First-principles data

Within PET-OMat-S (machine-learned potential), Mg6S3SeTe2 (Cm) (remark: without LO-TO splitting) is found to have a highest optical phonon frequency at Γ of 338 cm⁻¹.
Within mBJ, InAlSb2 (R3m) (-2% isotropic strain within the (0001) plane) is found to have a theoretical E_g^dir of 1.034 eV.
Within r2SCAN+D3(BJ), PbH4 (C2/c) (at 2 GPa) is found to have a theoretical E_gap of 3.8 eV.
Within HSE, Ga2Al2Te5Se (P1) is found to have an electron effective mass of 0.24 m₀.
Within GGA-PBEsol, PbVO3 (P21/m) (alternating spin-up and spin-down (010) planes) is found to have a maximum atom-resolved spin moment of 0.697 μ_B and an energy relative to the ferromagnetically initialized configuration of 20.46 meV per V atom.
Within LDA, DyCu2Si2 (I4/mmm) (+2% uniaxial strain parallel to [001]) is found to have a magnetic moment per atom of 0.9 μ_B/atom.
Within r²SCAN, LaScPd2InGa (P2/m) is found to have a theoretical E_gap of 0.0 eV.
Sc2Ti6AsP3 (Amm2) was studied in GGA-PBEsol, where its density of electronic states g(E) within roughly 0.4 eV on either side of the Fermi level equals 0.757 states/eV per atom.
Y2C3 (I-43d) (-3% uniaxial strain parallel to [110]) was studied in GGA-PBEsol, where its density of electronic states g(E) within roughly 0.4 eV on either side of the Fermi level equals 0.321 states/eV per atom, its energy relative to the unstrained structure equals 5.335 meV atom⁻¹ and its σ_uniaxial (tensile > 0) equals -4.526 GPa.
Within rVV10, InB2N3 (P63/m) is found to have an electron effective mass of 0.32 m₀.
Within DD-RSH-CAM, RbTaP2O8 (C2/m) is found to have a theoretical E_g^dir of 7.391 eV.
Within HSE, Ga2Sb4N3P3 (P3m1) is found to have a density of electronic states g(E) within roughly 0.4 eV on either side of the Fermi level of 0.317 states/eV per atom.